Computed values

Within HSE06, the (10-10) surface of AuBi2Sb (space group R-3m) (5.0 Å film) is found to have a calculated band-gap energy of 0.00 eV.
Within PBEsol, BaSr3Mg2S4Br4 (space group Amm2) is found to have a ΔH_f of -1.97 eV/atom.